DFT results

orthorhombic Mn3ZnF8 [C222], neutral F-site vacancy (site 2 of 3), 36-atom host supercell; PBEsol+DMFT (remark: not the ground state); maximum dynamically screened moment of a d shell in the paramagnetic state: 4.926 μ_B; largest instantaneous d-shell magnetic moment: 4.934 μ_B
tetragonal Sr2CoWO6, (100) slab, 8.3 Å thin film; PBEsol+DMFT (remark: not the ground state); maximum dynamically screened moment of a d shell in the paramagnetic state: 2.897 μ_B; largest instantaneous d-shell magnetic moment: 2.925 μ_B
cubic Nb6PtAl [Pm-3], Si-on-Al substitution, 1 out of 4; PBEsol+DMFT; maximum dynamically screened moment of a d shell in the paramagnetic state: 0.187 μ_B; largest instantaneous d-shell magnetic moment: 1.744 μ_B
tetragonal VNi2Ga [I4/mmm], (100) slab, 5.9 Å thin film; PBEsol+DMFT; maximum dynamically screened moment of a d shell in the paramagnetic state: 1.531 μ_B; largest instantaneous d-shell magnetic moment: 2.391 μ_B; quasiparticle mass enhancement 1/Z: 2.265
epsilon-Co3N; PBEsol+DMFT; maximum dynamically screened moment of a d shell in the paramagnetic state: 0.502 μ_B; largest instantaneous d-shell magnetic moment: 1.555 μ_B
MnGa4Al [I4/mcm], neutral Al-on-Mn antisite, 24-atom cell; PBEsol+DMFT; maximum dynamically screened moment of a d shell in the paramagnetic state: 1.515 μ_B; largest instantaneous d-shell magnetic moment: 2.331 μ_B
rhombohedral PdGaO2 [R-3m], (11-20) slab, 4.4 Å thin film; PBEsol+DMFT; maximum dynamically screened moment of a d shell in the paramagnetic state: 0.339 μ_B; largest instantaneous d-shell magnetic moment: 0.914 μ_B; quasiparticle mass enhancement 1/Z: 1.907
LiAg3Ru2O6 [C2/m]; PBEsol+DMFT; maximum dynamically screened moment of a d shell in the paramagnetic state: 1.603 μ_B; largest instantaneous d-shell magnetic moment: 2.018 μ_B
TaFe4Au [F-43m], Cd substituting for Au, 1 in 4; PBEsol+DMFT; maximum dynamically screened moment of a d shell in the paramagnetic state: 1.356 μ_B; largest instantaneous d-shell magnetic moment: 2.161 μ_B
La2CoPtO6 [P21/c]; PBEsol+DMFT; maximum dynamically screened moment of a d shell in the paramagnetic state: 2.783 μ_B; largest instantaneous d-shell magnetic moment: 2.830 μ_B
CrB-type MnB, (100) slab, 5.8 Å thin film; PBEsol+DMFT; maximum dynamically screened moment of a d shell in the paramagnetic state: 3.439 μ_B; largest instantaneous d-shell magnetic moment: 3.619 μ_B
orthorhombic MnFe6Ga6 [Immm], neutral Ga-site vacancy (6-fold site), 26-atom host supercell; PBEsol+DMFT; maximum dynamically screened moment of a d shell in the paramagnetic state: 3.386 μ_B; largest instantaneous d-shell magnetic moment: 3.570 μ_B